Relaxed structures from a DFT study of these cases:
- a regular Ge-Ge bond with added NH near the interface of nitrided GeO2 on Ge(001)
- a regular Ge-Ge bond near the interface of nitrided GeO2 on Ge(001)

They can include metastable forms and reference structures, such as a clean host or a free molecule. Learned potentials proposed many of the starting structures, and made any amorphous part.

A periodic cell (Ge125H5N9O56, charge +2), relaxed in r2SCAN:
195
Lattice="11.3532 0 0 0 11.3532 0 0.4159 -0.037 28.0251" pbc="T T T"
O 5.489 0.037 0.036
O 0.108 6.192 0.148
O 5.662 5.455 0.2
Ge 4.52 10.049 0.726
Ge 1.23 0.942 0.833
Ge 9.967 3.925 0.849
Ge 6.934 6.583 0.762
Ge 4.426 4.4 0.948
Ge 10.664 10.598 0.921
Ge 1.48 7.049 0.987
Ge 7.396 1.594 1.109
N 8.668 2.831 1.497
Ge 5.875 8.469 2.072
Ge 0.318 2.772 2.216
Ge 8.675 5.641 2.219
Ge 0.173 8.692 2.23
Ge 2.975 11.262 2.236
Ge 8.791 11.319 2.33
Ge 5.7 2.819 2.365
Ge 2.946 5.681 2.381
H 8.713 2.9 2.505
Ge 4.429 7.164 3.638
Ge 10.084 7.158 3.571
Ge 7.316 9.822 3.587
Ge 4.33 1.351 3.7
Ge 10.171 1.44 3.743
Ge 1.609 4.189 3.726
Ge 7.211 4.282 3.722
Ge 1.629 9.905 3.754
Ge 0.139 5.679 5.033
Ge 5.863 11.277 5.023
Ge 8.684 2.85 5.138
Ge 5.814 5.727 5.112
Ge 8.687 8.479 5.112
Ge 0.207 -0.005 5.152
Ge 2.982 2.775 5.18
Ge 3.038 8.501 5.15
Ge 7.265 1.369 6.47
Ge 4.418 4.249 6.51
Ge 10.096 4.283 6.515
Ge 1.59 7.046 6.49
Ge 7.258 7.099 6.538
Ge 4.463 9.921 6.527
Ge 10.113 9.918 6.514
Ge 1.572 1.394 6.604
Ge 5.852 2.808 7.901
Ge 8.683 5.683 7.946
Ge 0.184 8.48 7.918
Ge 8.688 11.341 7.939
Ge 0.142 2.848 7.972
Ge 2.999 5.647 7.957
Ge 5.851 8.507 7.983
Ge 3.031 11.32 7.961
Ge 4.438 1.406 9.336
Ge 7.253 4.248 9.311
Ge 10.111 7.094 9.346
Ge 1.615 9.873 9.347
Ge 10.079 1.42 9.387
Ge 1.584 4.236 9.379
Ge 4.418 7.071 9.386
Ge 7.285 9.933 9.364
Ge 0.188 11.297 10.747
Ge 5.853 0.001 10.767
Ge 3.017 2.798 10.775
Ge 8.638 2.88 10.787
Ge 5.857 5.635 10.789
Ge 0.173 5.686 10.778
Ge 3.01 8.485 10.845
Ge 8.7 8.505 10.778
Ge 1.622 1.333 12.161
Ge 7.19 1.476 12.176
Ge 4.44 4.197 12.193
Ge 10.062 4.327 12.177
Ge 7.29 7.077 12.182
Ge 4.484 9.925 12.209
Ge 10.134 9.895 12.187
Ge 1.573 7.051 12.252
Ge 11.477 2.792 13.438
Ge 8.676 0.052 13.467
Ge 3.032 5.586 13.621
Ge 5.901 8.48 13.635
Ge 5.769 2.801 13.734
Ge 8.693 5.757 13.707
Ge 11.483 8.452 13.706
Ge 3.085 11.332 13.66
Ge 10.045 1.464 14.877
Ge 1.529 4.09 14.874
Ge 7.341 10.026 14.921
Ge 7.284 4.24 15.016
Ge 4.457 7.036 15.004
Ge 1.649 9.886 14.996
Ge 4.385 1.36 15.265
Ge 9.991 7.204 15.298
Ge 11.57 0.093 16.177
Ge 0.336 5.683 16.274
Ge 8.725 2.861 16.376
Ge 6.021 5.794 16.428
Ge 2.764 8.137 16.38
Ge 2.526 2.546 16.54
Ge 9.053 9.281 16.532
Ge 5.975 11.26 16.538
O 1.669 6.782 16.554
O 7.197 7.067 16.889
N 1.229 1.326 17.208
H 9.663 3.706 17.23
N 10.465 10.316 17.191
O 4.943 10.136 17.454
Ge 7.238 1.587 17.814
O 11.54 4.752 17.8
O 5.698 2.472 18.036
N 2.969 3.632 18.013
O 5.408 5.261 17.997
O 3.183 8.2 18.084
N 8.071 9.402 18.119
Ge 7.319 7.784 18.509
Ge 4.706 3.781 18.619
O 11.21 7.878 18.843
Ge 4.547 9.018 18.755
Ge 11.107 9.621 18.797
O 1.385 10.251 18.803
Ge 1.549 0.648 18.868
Ge 1.563 4.454 18.877
O 5.744 7.848 19.219
O 3.213 0.961 19.278
N 8.203 1.13 19.352
O 8.41 6.819 19.423
Ge 8.432 10.621 19.51
O 1.885 6.005 19.602
O 8.541 4.013 19.815
O 0.408 0.954 20.146
O 10.036 10.178 20.076
Ge 0.474 6.884 20.16
O 1.013 3.574 20.266
O 4.136 9.721 20.282
O 4.828 3.798 20.363
Ge 8.858 5.587 20.546
Ge 3.918 0.038 20.598
O 7.192 10.086 20.599
Ge 8.459 2.452 20.665
O 5.412 0.889 20.841
O 10.569 5.843 20.818
Ge 11.635 2.326 21.21
Ge 5.404 2.539 21.447
O 1.11 7.908 21.412
O 9.936 2.411 21.627
O 7.113 2.688 21.808
O 2.881 0.122 21.985
O 7.954 5.695 22.047
Ge 7.293 9.995 22.338
O 8.206 8.502 22.557
O 1.22 2.258 22.701
O 4.215 2.591 22.755
O 5.677 7.369 22.919
O 8.377 11.283 22.903
Ge 2.801 1.552 22.991
Ge 7.403 7.037 23.02
H 5.922 10.068 22.957
Ge 1.481 7.467 23.052
O 1.607 5.689 23.225
O 3.026 8.152 23.518
O 11.502 8.263 23.889
Ge 4.456 7.358 24.162
O 4.162 5.669 24.546
Ge 8.598 0.065 24.636
O 2.999 0.892 24.597
Ge 2.494 5.161 24.675
O 7.65 6.808 24.715
O 9.382 1.576 25.058
Ge 11.051 9.384 25.145
O 0.469 10.968 25.141
O 2.571 3.486 25.189
O 9.382 9.927 25.169
O 6.921 -0.016 25.25
H 7.066 4.065 25.502
O 4.892 8.204 25.646
N 8.048 4.19 25.72
O 10.299 5.879 25.654
Ge 2.038 0.02 25.771
O 1.775 6.285 25.806
Ge 8.556 5.901 25.869
O 5.039 2.004 26.109
O 2.587 9.773 26.179
Ge 8.914 2.73 26.321
Ge 3.405 2.582 26.492
Ge 11.586 6.669 26.501
Ge 6.318 0.912 26.602
O 11.31 8.402 26.593
Ge 3.865 8.833 26.928
N 2.257 1.249 27.113
O 10.344 3.353 27.165
N 7.745 1.747 27.328
O 8.287 6.858 27.329
H 10.488 10.335 27.567
O 3.667 3.756 27.781
O 3.111 7.524 27.836

A periodic cell (Ge125H5N9O56, charge +2), relaxed in r2SCAN:
195
Lattice="11.3532 0 0 0 11.3532 0 0.4159 -0.037 28.0251" pbc="T T T"
Ge 10.323 3.937 0.145
O 5.454 5.488 0.073
O 5.444 0.066 0.252
O 0.266 6.269 0.512
Ge 6.68 6.654 0.64
Ge 1.206 0.932 0.773
Ge 4.407 10.09 0.861
Ge 10.599 10.695 0.895
Ge 4.311 4.441 0.952
Ge 7.544 2.119 1.132
Ge 1.61 7.296 1.148
N 8.754 3.795 1.284
Ge 0.415 2.872 2.066
H 9.254 3.439 2.109
Ge 5.848 8.547 2.092
Ge 8.245 5.565 2.198
Ge 8.815 0.312 2.257
Ge 0.093 8.826 2.272
Ge 2.879 11.329 2.301
Ge 5.642 2.948 2.367
Ge 3.017 5.83 2.43
Ge 9.982 7.104 3.432
Ge 7.326 10.038 3.48
Ge 4.318 1.407 3.681
Ge 10.192 1.673 3.711
Ge 1.586 4.328 3.672
Ge 4.47 7.27 3.734
Ge 1.528 10.011 3.836
Ge 7.02 4.332 3.879
Ge 5.842 0.005 5.002
Ge 11.42 5.744 4.982
Ge 8.651 8.565 4.961
Ge 2.958 2.869 5.117
Ge 8.645 2.962 5.132
Ge 0.162 0.16 5.161
Ge 5.75 5.84 5.244
Ge 2.992 8.591 5.164
Ge 10.057 9.998 6.449
Ge 7.235 1.446 6.462
Ge 10.06 4.381 6.521
Ge 1.531 7.112 6.468
Ge 7.261 7.242 6.533
Ge 4.436 10.012 6.525
Ge 1.56 1.519 6.601
Ge 4.339 4.328 6.55
Ge 8.644 0.042 7.906
Ge 3.01 0.065 7.939
Ge 5.816 2.884 7.884
Ge 8.669 5.803 7.928
Ge 0.145 8.574 7.868
Ge 11.466 2.943 7.96
Ge 2.92 5.722 7.962
Ge 5.82 8.599 7.973
Ge 4.416 1.48 9.338
Ge 7.235 4.337 9.281
Ge 10.102 7.186 9.344
Ge 1.593 9.947 9.316
Ge 10.056 1.476 9.356
Ge 1.538 4.311 9.403
Ge 4.386 7.14 9.368
Ge 7.254 10.004 9.367
Ge 0.165 0.006 10.712
Ge 5.828 0.066 10.749
Ge 8.617 2.946 10.739
Ge 2.99 2.866 10.762
Ge 5.829 5.699 10.755
Ge 11.499 5.766 10.777
Ge 2.986 8.554 10.815
Ge 8.675 8.572 10.761
Ge 1.598 1.385 12.144
Ge 7.181 1.532 12.15
Ge 4.422 4.261 12.18
Ge 10.041 4.378 12.164
Ge 1.566 7.114 12.25
Ge 7.268 7.128 12.166
Ge 4.469 9.982 12.197
Ge 10.121 9.953 12.17
Ge 8.666 0.113 13.426
Ge 11.457 2.839 13.409
Ge 3.062 0.023 13.628
Ge 3.036 5.649 13.603
Ge 5.895 8.535 13.607
Ge 5.753 2.841 13.693
Ge 8.661 5.79 13.68
Ge 11.467 8.504 13.674
Ge 1.521 4.135 14.843
Ge 10.043 1.492 14.862
Ge 7.364 10.065 14.895
Ge 7.267 4.253 14.998
Ge 4.48 7.084 15.005
Ge 1.645 9.918 14.977
Ge 4.375 1.394 15.238
Ge 9.985 7.228 15.266
Ge 11.557 0.103 16.139
Ge 0.335 5.729 16.223
Ge 2.769 8.169 16.339
Ge 8.716 2.88 16.353
Ge 6.02 5.79 16.415
Ge 2.512 2.568 16.488
O 1.664 6.824 16.536
Ge 9.062 9.268 16.49
Ge 5.969 11.28 16.484
O 7.288 6.954 16.93
N 1.217 1.348 17.167
H 9.641 3.733 17.212
N 10.465 10.316 17.17
O 4.979 10.121 17.409
Ge 7.235 1.58 17.781
O 11.523 4.825 17.767
N 2.931 3.594 18.017
O 5.345 5.25 17.963
O 5.71 2.474 18.063
O 3.19 8.214 18.05
N 8.112 9.348 18.099
Ge 7.367 7.734 18.517
Ge 4.674 3.767 18.599
Ge 4.582 8.996 18.697
O 1.414 10.253 18.744
Ge 1.605 0.646 18.793
Ge 1.524 4.452 18.836
Ge 11.131 9.639 18.768
O 11.288 7.904 18.921
O 3.282 0.925 19.187
O 5.76 7.805 19.161
N 8.193 1.095 19.327
O 8.405 6.82 19.549
Ge 8.445 10.589 19.472
O 1.946 5.96 19.609
O 8.721 3.995 19.816
O 0.532 0.926 20.136
O 10.059 10.202 20.054
O 0.782 3.633 20.183
Ge 0.607 6.917 20.205
O 4.189 9.693 20.241
O 4.785 3.758 20.352
Ge 3.951 0.013 20.528
O 7.201 9.958 20.524
Ge 8.507 2.421 20.624
Ge 8.993 5.565 20.575
O 5.452 0.841 20.816
O 10.661 5.977 20.93
Ge 11.65 2.301 21.161
Ge 5.436 2.501 21.393
O 1.398 7.879 21.446
O 9.955 2.253 21.621
O 7.142 2.699 21.732
O 2.901 0.118 21.906
O 8.136 5.536 22.113
Ge 7.125 9.726 22.236
O 8.186 8.355 22.546
O 1.284 2.305 22.629
O 4.288 2.53 22.745
H 5.704 9.552 22.722
Ge 2.836 1.538 22.929
O 7.977 11.09 22.955
Ge 1.866 7.454 23.054
Ge 7.851 6.82 23.247
O 1.906 5.697 23.332
O 3.504 7.983 23.469
O 6.187 6.705 23.804
O 0.596 8.241 23.995
O 2.946 0.804 24.51
Ge 4.697 7.227 24.532
O 8.977 6.646 24.606
Ge 8.438 11.132 24.626
O 9.143 1.366 24.848
Ge 2.505 5.056 24.855
O 9.407 9.697 24.984
O 2.775 3.35 25.117
Ge 11.095 9.237 25.124
O 4.035 5.776 25.253
O 0.381 10.869 25.318
H 7.115 3.996 25.458
O 6.936 11.038 25.577
Ge 2.016 -0.025 25.717
N 8.098 4.096 25.691
O 1.194 5.434 25.945
O 5.046 8.286 25.883
O 2.671 9.741 25.989
Ge 8.877 2.509 26.135
Ge 8.618 5.768 26.061
O 5.084 1.861 26.152
Ge 3.468 2.481 26.508
O 11.119 8.164 26.561
Ge 6.344 0.807 26.785
O 10.45 2.724 26.891
Ge 11.63 6.542 26.867
O 10.147 5.466 27.04
Ge 3.826 8.901 26.996
N 2.282 1.173 27.075
O 7.815 6.943 27.075
N 7.763 1.772 27.367
O 2.79 7.576 27.585
H 10.468 10.293 27.551
O 3.595 3.635 27.837

A periodic cell (Ge125H5N9O56, charge +2), relaxed in r2SCAN:
195
Lattice="11.3532 0 0 0 11.3532 0 0.4159 -0.037 28.0251" pbc="T T T"
O 5.616 5.43 0.043
O 10.562 5.743 0.182
O 5.664 0.258 0.312
Ge 10.496 3.967 0.44
Ge 6.882 6.55 0.624
Ge 1.32 0.882 0.831
Ge 4.679 10.18 0.759
Ge 10.68 10.682 0.883
Ge 4.471 4.42 0.972
Ge 1.858 7.281 0.955
Ge 7.676 2.127 1.187
N 8.892 3.765 1.479
Ge 5.996 8.515 1.992
Ge 0.503 2.775 2.139
Ge 0.101 8.657 2.07
Ge 3.024 11.22 2.238
Ge 8.898 0.262 2.273
H 9.315 3.391 2.337
Ge 8.301 5.508 2.311
Ge 5.749 2.9 2.406
Ge 3.07 5.752 2.391
Ge 10.051 7.015 3.431
Ge 7.41 9.98 3.473
Ge 4.541 7.268 3.649
Ge 4.389 1.34 3.667
Ge 1.675 4.258 3.691
Ge 1.611 9.848 3.689
Ge 10.264 1.594 3.751
Ge 7.071 4.264 3.963
Ge 0.151 5.679 4.985
Ge 8.742 8.517 4.952
Ge 5.915 11.3 4.992
Ge 0.245 0.026 5.087
Ge 3.043 2.807 5.12
Ge 3.058 8.527 5.126
Ge 8.714 2.89 5.176
Ge 5.766 5.809 5.228
Ge 10.139 9.934 6.446
Ge 7.292 1.376 6.478
Ge 10.129 4.328 6.532
Ge 1.606 7.055 6.46
Ge 7.313 7.196 6.507
Ge 4.489 9.961 6.504
Ge 1.622 1.42 6.554
Ge 4.395 4.276 6.558
Ge 3.063 0.007 7.929
Ge 5.876 2.835 7.887
Ge 0.176 2.857 7.936
Ge 8.711 5.75 7.916
Ge 0.211 8.513 7.865
Ge 8.712 11.332 7.905
Ge 2.971 5.662 7.967
Ge 5.872 8.549 7.956
Ge 4.459 1.432 9.331
Ge 7.284 4.289 9.285
Ge 10.145 7.139 9.332
Ge 1.642 9.899 9.316
Ge 10.105 1.425 9.356
Ge 1.583 4.244 9.392
Ge 4.435 7.093 9.363
Ge 7.301 9.954 9.361
Ge 5.87 0.021 10.743
Ge 8.664 2.901 10.74
Ge 0.207 11.309 10.715
Ge 3.032 2.811 10.762
Ge 0.176 5.704 10.76
Ge 5.871 5.654 10.755
Ge 3.029 8.508 10.812
Ge 8.715 8.522 10.756
Ge 1.633 1.339 12.149
Ge 7.213 1.495 12.149
Ge 4.452 4.22 12.177
Ge 10.077 4.335 12.168
Ge 1.588 7.069 12.235
Ge 7.305 7.088 12.168
Ge 4.503 9.943 12.197
Ge 10.148 9.911 12.171
Ge 8.687 0.071 13.429
Ge 11.486 2.793 13.413
Ge 3.095 -0.015 13.636
Ge 3.041 5.598 13.59
Ge 5.919 8.491 13.607
Ge 5.784 2.811 13.696
Ge 8.702 5.761 13.682
Ge 11.491 8.462 13.675
Ge 10.06 1.456 14.864
Ge 1.531 4.098 14.855
Ge 7.369 10.035 14.902
Ge 7.295 4.24 14.997
Ge 4.471 7.043 14.983
Ge 1.66 9.887 14.981
Ge 4.393 1.373 15.245
Ge 10.003 7.206 15.288
Ge 11.578 0.08 16.151
Ge 0.346 5.691 16.243
Ge 8.736 2.86 16.349
Ge 2.774 8.13 16.338
Ge 6.02 5.779 16.395
Ge 2.532 2.551 16.511
Ge 9.068 9.27 16.506
Ge 5.98 11.266 16.496
O 1.694 6.766 16.557
O 7.208 7.042 16.867
N 1.235 1.323 17.183
H 9.671 3.703 17.208
N 10.481 10.3 17.186
O 4.955 10.165 17.453
Ge 7.242 1.58 17.777
O 11.541 4.773 17.784
N 2.965 3.624 18.009
O 5.412 5.245 17.973
O 3.198 8.2 18.046
O 5.703 2.452 18.057
N 8.081 9.385 18.101
Ge 7.325 7.769 18.475
Ge 4.705 3.772 18.602
Ge 4.558 9.014 18.719
Ge 1.558 0.641 18.833
Ge 11.12 9.613 18.792
O 1.399 10.241 18.804
Ge 1.557 4.456 18.857
O 11.225 7.872 18.91
O 5.757 7.848 19.2
O 3.211 0.965 19.281
N 8.197 1.104 19.323
O 8.407 6.813 19.418
Ge 8.438 10.602 19.488
O 1.873 5.987 19.64
O 8.546 3.981 19.779
O 0.418 0.942 20.118
O 10.04 10.172 20.068
O 0.955 3.591 20.245
Ge 0.459 6.849 20.211
O 4.139 9.696 20.259
O 4.821 3.78 20.355
Ge 8.835 5.556 20.514
Ge 3.912 0.01 20.575
Ge 8.456 2.422 20.629
O 7.211 10.074 20.604
O 5.409 0.852 20.836
O 10.528 5.832 20.864
Ge 11.625 2.311 21.175
Ge 5.402 2.509 21.415
O 1.094 7.801 21.529
O 9.925 2.366 21.606
O 7.113 2.652 21.781
O 2.891 0.082 21.981
O 7.863 5.622 21.985
Ge 7.206 9.926 22.332
O 8.065 8.408 22.583
O 1.22 2.239 22.667
O 4.226 2.553 22.745
O 5.498 7.208 22.85
Ge 7.238 6.931 22.94
H 5.806 10 22.891
Ge 2.798 1.531 22.955
O 8.272 11.146 23.042
Ge 1.444 7.474 23.184
O 1.546 5.754 23.645
O 2.973 8.195 23.638
O 11.491 8.305 24.001
Ge 4.438 7.427 24.216
O 2.947 0.891 24.582
O 7.383 6.65 24.652
Ge 8.558 11.248 24.753
O 4.084 5.885 24.982
O 9.431 1.38 25.055
Ge 2.47 5.232 25.054
H 7.211 3.855 25.189
O 2.69 3.514 25.298
Ge 11.03 9.291 25.343
O 9.346 9.778 25.329
N 8.183 4.063 25.398
O 10.2 5.963 25.377
O 0.422 10.888 25.356
O 5.056 8.464 25.505
O 6.972 11.31 25.557
Ge 8.471 5.806 25.682
Ge 2.039 0.013 25.783
O 5.103 1.991 26.211
Ge 9.042 2.676 26.161
O 2.635 9.781 26.228
O 1.598 5.933 26.434
Ge 3.465 2.56 26.579
Ge 11.288 6.472 26.622
Ge 6.45 1.043 26.823
O 11.274 8.229 26.765
Ge 4.115 9.079 26.849
O 10.556 3.179 26.911
N 2.3 1.23 27.123
O 8.314 6.675 27.219
N 7.876 2.012 27.403
H 10.482 10.45 27.534
O 3.648 3.665 27.94
O 3.519 7.704 27.859

A periodic cell (Ge125H5N9O56, charge +1, net moment 1 μB), relaxed in r2SCAN:
195
Lattice="11.3532 0 0 0 11.3532 0 0.4159 -0.037 28.0251" pbc="T T T"
O 5.427 0.139 0.145
O 5.603 5.53 0.168
O 0.27 6.306 0.178
H 10.177 5.573 0.728
Ge 9.715 3.267 0.825
Ge 6.811 6.705 0.79
Ge 4.469 10.12 0.757
Ge 1.22 0.908 0.862
N 9.338 5.025 0.943
Ge 10.651 10.603 0.949
Ge 4.448 4.432 0.971
Ge 7.704 1.887 1.111
Ge 1.59 7.157 1.058
Ge 5.803 8.556 2.072
Ge 0.234 2.667 2.221
Ge 8.785 0.064 2.315
Ge 5.828 2.866 2.299
Ge 8.441 5.783 2.348
Ge 0.175 8.726 2.274
Ge 2.944 11.281 2.264
Ge 2.963 5.691 2.412
Ge 4.386 1.396 3.628
Ge 10.047 7.197 3.604
Ge 7.298 9.899 3.56
Ge 1.523 4.2 3.666
Ge 4.437 7.181 3.673
Ge 10.153 1.423 3.805
Ge 7.21 4.251 3.787
Ge 1.609 9.94 3.812
Ge 0.104 5.693 5.023
Ge 5.855 11.322 5.011
Ge 2.974 2.811 5.091
Ge 5.823 5.74 5.134
Ge 8.67 8.553 5.101
Ge 0.187 0.01 5.207
Ge 8.695 2.851 5.156
Ge 3.031 8.513 5.168
Ge 7.253 1.388 6.484
Ge 4.387 4.271 6.492
Ge 10.088 4.305 6.531
Ge 1.568 7.052 6.489
Ge 7.26 7.139 6.535
Ge 4.46 9.953 6.523
Ge 1.593 1.434 6.582
Ge 10.092 9.94 6.552
Ge 3.026 -0.004 7.949
Ge 5.826 2.831 7.888
Ge 8.675 5.714 7.944
Ge 0.167 8.485 7.922
Ge 8.668 0.011 7.957
Ge 0.153 2.872 7.962
Ge 2.979 5.66 7.952
Ge 5.843 8.533 7.975
Ge 4.429 1.422 9.339
Ge 7.237 4.27 9.298
Ge 1.607 9.892 9.335
Ge 10.079 1.443 9.381
Ge 1.578 4.254 9.388
Ge 4.407 7.09 9.375
Ge 10.106 7.104 9.36
Ge 7.271 9.945 9.374
Ge 0.179 11.311 10.737
Ge 5.84 0.013 10.766
Ge 3.008 2.811 10.777
Ge 8.629 2.901 10.771
Ge 0.166 5.696 10.785
Ge 5.844 5.652 10.778
Ge 2.999 8.501 10.834
Ge 8.689 8.516 10.78
Ge 1.611 1.341 12.159
Ge 7.187 1.488 12.166
Ge 4.433 4.211 12.189
Ge 10.052 4.335 12.178
Ge 7.278 7.084 12.182
Ge 4.474 9.935 12.207
Ge 10.126 9.908 12.183
Ge 1.57 7.063 12.252
Ge 11.464 2.795 13.434
Ge 8.669 0.064 13.458
Ge 3.029 5.597 13.619
Ge 5.891 8.488 13.63
Ge 3.072 -0.016 13.654
Ge 5.762 2.807 13.721
Ge 8.68 5.761 13.702
Ge 11.473 8.46 13.696
Ge 10.038 1.465 14.881
Ge 1.523 4.091 14.866
Ge 7.342 10.028 14.913
Ge 7.274 4.238 15.011
Ge 4.458 7.042 15.012
Ge 1.638 9.889 14.992
Ge 4.378 1.363 15.256
Ge 9.986 7.203 15.29
Ge 11.558 0.087 16.175
Ge 0.331 5.683 16.262
Ge 8.714 2.863 16.375
Ge 6.019 5.784 16.428
Ge 2.752 8.14 16.369
Ge 2.517 2.54 16.529
Ge 9.048 9.266 16.52
Ge 5.97 11.263 16.521
O 1.661 6.783 16.561
O 7.228 7.018 16.908
N 1.219 1.321 17.206
H 9.647 3.71 17.232
N 10.453 10.309 17.192
O 4.937 10.151 17.452
Ge 7.229 1.581 17.808
O 11.531 4.752 17.791
N 2.957 3.622 18.008
O 5.399 5.242 17.993
O 5.683 2.451 18.052
O 3.161 8.223 18.075
N 8.07 9.378 18.109
Ge 7.316 7.766 18.516
Ge 4.691 3.767 18.617
Ge 4.538 9.022 18.739
Ge 11.09 9.618 18.801
O 1.367 10.248 18.812
Ge 1.536 0.646 18.865
Ge 1.551 4.447 18.867
O 11.206 7.876 18.866
O 5.719 7.828 19.178
O 3.198 0.956 19.287
N 8.182 1.114 19.351
O 8.377 6.825 19.489
Ge 8.407 10.604 19.499
O 1.889 5.993 19.594
O 8.547 4.001 19.81
O 0.393 0.946 20.144
O 10.01 10.171 20.078
Ge 0.489 6.878 20.171
O 0.994 3.563 20.253
O 4.128 9.712 20.276
O 4.803 3.784 20.362
O 7.133 10.041 20.537
Ge 3.901 0.026 20.602
Ge 8.871 5.566 20.563
Ge 8.444 2.44 20.66
O 10.585 5.826 20.809
O 5.395 0.873 20.855
Ge 11.621 2.32 21.206
Ge 5.385 2.529 21.446
O 1.141 7.877 21.432
O 9.92 2.391 21.623
O 7.095 2.691 21.794
O 2.866 0.107 21.991
O 8.023 5.628 22.096
Ge 7.188 9.891 22.275
O 8.181 8.453 22.48
O 1.209 2.253 22.694
O 4.195 2.585 22.753
H 5.8 9.896 22.861
O 8.184 11.22 22.876
Ge 2.785 1.541 22.995
O 5.763 7.239 23.016
Ge 7.501 6.973 23.082
Ge 1.527 7.445 23.074
O 1.63 5.663 23.257
O 3.103 8.099 23.483
O 11.556 8.275 23.894
Ge 4.499 7.31 24.208
Ge 8.473 -0.003 24.595
O 2.98 0.906 24.604
O 4.187 5.628 24.605
Ge 2.51 5.153 24.722
O 7.928 6.854 24.742
O 9.218 1.557 24.847
Ge 11.044 9.405 25.124
O 9.366 9.909 25.088
O 0.453 10.991 25.172
O 2.551 3.493 25.269
O 6.861 11.264 25.355
H 7.121 4.091 25.624
O 4.932 8.2 25.662
Ge 2.036 0.024 25.789
N 8.117 4.2 25.782
O 1.83 6.377 25.779
O 10.374 5.799 25.884
Ge 8.624 5.907 26.021
O 5.054 2.017 26.143
O 2.614 9.762 26.104
Ge 8.935 2.64 26.209
Ge 11.67 6.729 26.547
Ge 3.418 2.575 26.552
O 11.292 8.44 26.582
Ge 6.324 0.921 26.695
Ge 3.909 8.893 26.918
N 2.283 1.222 27.148
O 10.429 2.883 27.101
N 7.806 1.722 27.32
O 8.182 6.97 27.361
H 10.471 10.297 27.606
O 3.665 3.733 27.853
O 3.186 7.591 27.86
